Calculated properties

With r2SCAN, we obtain for Nb<sub>3</sub>Mo<sub>4</sub> in No. 166 a near-Fermi-level density of states (DOS, window half-width ≈ 0.2 eV) of 0.489 states/eV per atom.